compound; case; functional; remark; ΔE_elec of reaction [eV]; Gibbs free energy of reaction at 200 °C and 1 bar partial pressure of each gas [eV]; Gibbs free energy of reaction at 300 °C and 1 bar partial pressure of each gas [eV]; Gibbs free energy of reaction at 400 °C and 1 bar partial pressure of each gas [eV]
reaction Ru(hfac)2(CO)2(g) + SiH(CH3)3(g) → Ru(s) + SiH3OC(CF3)(CHC(CF3)(O))(g) + Hhfac(g) + 3/2 C2H4(g) + 2 CO(g); Hhfac: hexafluoroacetylacetone (enol), hfac: hexafluoroacetylacetonate; rev-vdW-DF2; this method missed its lab check, putting depositions too far uphill; 4.53; 1.43; 0.85; 0.28
reaction Ni(EtCp)2(g) + 1/2 Si2Cl6(g) + 1/2 H2(g) → NiSi(s) + 2 cyclo[C(CHCH3)CHCHCHCH](g) + 3 HCl(g); -; RPBE//rev-vdW-DF2; this method missed its lab check, putting depositions too far uphill; 2.13; -0.29; -0.73; -1.17
reaction Cu(P(CH3)3)(acac)(g) + 11/2 O3(g) → Cu(s) + CH3C(O)CHO(g) + P(CH3)3(g) + 2 CO2(g) + 11/2 O2(g) + 3/2 H2O(g); acac: acetylacetonate; optB88-vdW//rev-vdW-DF2; this method missed its lab check, putting depositions too far uphill; -17.49; -20.67; -21.33; -21.97
reaction Co(iPr-dad)2(g) + 2 SiH4(g) → CoSi2(s) + 6 C2H4(g) + 4 HCN(g) + 6 H2(g); iPr-dad: 1,4-diisopropyl-1,4-diazabutadiene; rev-vdW-DF2; this method missed its lab check, putting depositions too far uphill; 9.15; -1.47; -3.39; -5.32
reaction ZrCpCl3(g) + 7 SiH3Cl(g) → ZrSi2(s) + CpH(g) + 5 SiCl2(g) + 10 H2(g); -; r2SCAN+rVV10//rev-vdW-DF2; this method missed its lab check, putting depositions too far uphill; 9.54; 4.35; 3.39; 2.41
reaction Co(tmeda)Cl2(g) + 3 Al(CH3)3(g) → CoAl(s) + 2 AlCl(g) + 13/2 C2H4(g) + 2 HCN(g) + 15/2 H2(g); tmeda: tetramethylethylenediamine; optB88-vdW//rev-vdW-DF2; this method missed its lab check, putting depositions too far uphill; 10.13; -0.20; -1.97; -3.75
reaction Mo(CH2CHCH2)Cp(CO)2(g) + 21/2 O2(g) → Mo(s) + 8 CO2(g) + 2 CO(g) + 5 H2O(g); -; optB88-vdW//rev-vdW-DF2; this method missed its lab check, putting depositions too far uphill; -42.07; -44.07; -44.52; -44.98
reaction 27/2 ScSi(s) + Sc(acac)3(g) → 2 Sc2O3(s) + 21/2 ScH2(s) + 27/2 SiC(s) + 3/2 C(s); acac: acetylacetonate; optB88-vdW//rev-vdW-DF2; this method missed its lab check, putting depositions too far uphill; -27.28; -26.12; -25.41; -24.72
reaction 7 Al(CH3CH(CH2)CH3)3(g) + Zr(N(CH3)2)4(g) → ZrAl3(s) + 4 Al(CH3CH(CH2)CH3)2(N(CH3)2)(g) + 13 CH3C(CH2)CH3(g) + 13/2 H2(g); -; RPBE//rev-vdW-DF2; this method missed its lab check, putting depositions too far uphill; 4.62; -7.75; -9.95; -12.16
W(CH₃)₆ (g) + 6 H₂O (g) = W (s) + 6 CO (g) + 15 H₂ (g); -; r2SCAN+rVV10//rev-vdW-DF2; this method missed its lab check, putting depositions too far uphill; 10.92; -0.27; -2.00; -3.75
reaction 2 Cu(s) + H2O2(g) → Cu2O(s) + H2O(g); -; optB88-vdW//rev-vdW-DF2; not checked against measurements; -2.62; -2.61; -2.60; -2.60
reaction 2 Ni(EtCp)2(g) + 3 Al(CH3)3(g) → Ni2Al3(s) + 4 cyclo[C(CHCH3)CHCHCHCH](g) + 5/4 C2H4(g) + 13/2 CH4(g); -; r2SCAN+rVV10//rev-vdW-DF2; this method missed its lab check, putting depositions too far uphill; -2.29; -6.02; -6.75; -7.46